{"compound": "LaAsO4", "space_group": "#88", "method": "HSE06 hybrid DFT", "computed energy gap [eV]": 6.28}